As1 Sb1 Sr3 (Pmmn) by DFT-HSE06 => cell parameter a 4.765 Å, lattice parameter b 7.673 Å, c lattice constant 9.755 Å, ρ 4.279 g/cm^3, mean nearest-neighbour distance 3.173 Å, smallest interatomic separation 3.156 Å
Cd2 Mg3 O7 Zn2 (Cm), neutral zinc-site vacancy (site 1 of 2), vs. pure elements, 42 atoms/cell by DFT-HSE06 (remark: doubtful: it includes the strain energy of another functional's geometry) => formation energy E_f 7.18 eV
Li2ZrO3 (Cmmm), (010) surface, 19.0 Å film by vdW-DF-cx (remark: doubtful: it includes the strain energy of another functional's geometry) => surface energy γ 0.79 J/m^2
SrOsO3 (C2/m) by r2SCAN+rVV10 => average DOS within approximately ±0.2 eV of the Fermi level 0.272 states/eV per atom